Calculated properties

1. Mg₇Ge₂Bi₂ in P4̄m2: DFT-HSE06 E_f -0.31 eV/atom